Simulation summary

- melt-quenched amorphous Ge26Se43Te31: r²SCAN+rVV10 (remark: a learned potential made the glass; its conductivities tend to be high) Cahill minimum lattice thermal conductivity at room temperature 0.24 W m⁻¹ K⁻¹, Cahill-Pohl minimum thermal conductivity at high temperature 0.24 W m⁻¹ K⁻¹, longitudinal speed of sound 2.16 km s⁻¹, transverse elastic wave velocity 1.18 km s⁻¹
- melt-quenched amorphous Ge15Sb13Te72: r²SCAN+rVV10 (remark: a learned potential made the glass; its conductivities tend to be high) Cahill minimum lattice thermal conductivity at room temperature 0.24 W m⁻¹ K⁻¹, Cahill-Pohl minimum thermal conductivity at high temperature 0.24 W m⁻¹ K⁻¹, longitudinal speed of sound 2.25 km s⁻¹, transverse elastic wave velocity 1.21 km s⁻¹